At the GAM level, Sn substituting for Ga (site 5 of 5) in In2Ga5As5Sb2 [Cm] (1 in 15) shows a calculated HOMO-LUMO gap of 0.000 eV.
According to PBE0, Mo incorporated on the Ti sublattice (MoTi) in lithium niobate-type MgTiO3 (substitution level 1/8) has a calculated HOMO-LUMO gap of 2.485 eV, a total magnetic moment per cell of 2 Bohr magnetons and a largest single-site spin moment (m_max) of 1.628 Bohr magnetons.
According to DD-PBE0, N incorporated on the O sublattice (NO) (site 1 of 2) in Li2H4O2BrI [Pmm2] (substitution level 1/8) has a calculated HOMO-LUMO gap of 3.210 eV, a total magnetic moment per cell of 1 Bohr magnetons and a largest single-site spin moment (m_max) of 0.624 Bohr magnetons.
According to r²SCAN, Ca incorporated on the Nd sublattice (CaNd) in rock-salt NdP (substitution level 1/16) has a calculated HOMO-LUMO gap of 0.000 eV.
At the HSE06 level, a free-standing 2D crystal of Cu2MoCl6 shows a calculated HOMO-LUMO gap of 0.772 eV and a largest single-site spin moment (m_max) of 1.604 Bohr magnetons.
According to HSE06, Br incorporated on the Se sublattice (BrSe) (site 3 of 3) in Cd2Hg3Se3Te2 [Cm] (substitution level 1/9) has a calculated HOMO-LUMO gap of 0.000 eV.
At the PBEsol level, Pt incorporated on the Pd sublattice (PtPd) in Hf2RuPdBi2 [Fdd2] (substitution level 1/4) shows a calculated HOMO-LUMO gap of 0.068 eV.
At the DSH level, CaV2O5 [Pmmn] shows a calculated HOMO-LUMO gap of 4.889 eV and a largest single-site spin moment (m_max) of 0.747 Bohr magnetons.
According to HSE06, Sb incorporated on the Ga sublattice (SbGa) in GaAs (with 12.5% antimony) has a calculated HOMO-LUMO gap of 0.000 eV.
According to r²SCAN, In3Ga2As4Sb [R3m] has a calculated HOMO-LUMO gap of 0.000 eV.
At the LDA level, I substituting for Te (next to 1 Cd and 3 Hg) in Cd3HgS2Te2 [R3m] (1 in 8) shows a calculated HOMO-LUMO gap of 0.000 eV.
According to HSE06, a neutral Hg monovacancy (VHg) in Cu2HgO4 [I41/amd] (28-site supercell) has a calculated HOMO-LUMO gap of 0.753 eV, a total magnetic moment per cell of 2 Bohr magnetons and a largest single-site spin moment (m_max) of 0.437 Bohr magnetons.